Calculated properties

rVV10 predicts that trigonal Mn2Pd3Ge (P-3m1) (at 6 GPa) has a magnetization M of 1.41 μB per atom.
PBEsol predicts that tetragonal Mn3NbFe2 (P4/mmm) has a magnetization M of 1.17 μB per atom.
PBEsol gives orthorhombic V4O9 (Pnma) (+1% uniaxial strain along [010]) a magnetization M of 0.14 μB per atom.
optB86b-vdW gives monoclinic TiV2SnS8 (P2/m) a magnetization M of 0.15 μB per atom.
PBEsol gives tetragonal La2Co4GeSb3 (P-4m2) a magnetization M of 0.15 μB per atom.
rVV10 predicts that tetragonal NbRh2Fe (P4/mmm) has a magnetization M of 0.79 μB per atom.
N12 predicts that cubic Zr2Mn6B (Fm-3m) has a magnetization M of 1.15 μB per atom.
WC gives cubic CsMnC3N3 (Fm-3m) a magnetization M of 0.12 μB per atom.
BEEF-vdW gives tetragonal MnNiGa4 (P4/mmm) a magnetization M of 0.37 μB per atom.
PBEsol+D3(BJ) gives cubic CeGa (Pm-3m) a magnetization M of 0.33 μB per atom.
rVV10 gives tetragonal TiFe2Al (P4/mmm) a magnetization M of 0.18 μB per atom. Experiment gives TiFe2Al (phase not stated) a saturation moment per atom of 0.0275 μB (4.2 K).
PBEsol+SOC gives orthorhombic Ni4In (Imma) a magnetization M of 0.17 μB per atom.
r2SCAN predicts that monoclinic NpSi2 (neptunium disilicide) (C2/c) (+4.5% biaxial strain in the (001) plane, other dimensions held) has a magnetization M of 0.00 μB per atom.
HSE06 predicts that tetragonal ZrPt5Co2 (I4/mmm) (spins alternating (001) planes) has a magnetization M of 0.00 μB per atom.
r2SCAN gives tetragonal YLuCr2O8 (I-4m2) (spins alternating (001) planes) a magnetization M of 0.00 μB per atom.
LDA predicts that cubic FeNi3S4 (P-43m) (+3% biaxial strain in the (001) plane, other dimensions held) has a magnetization M of 0.09 μB per atom.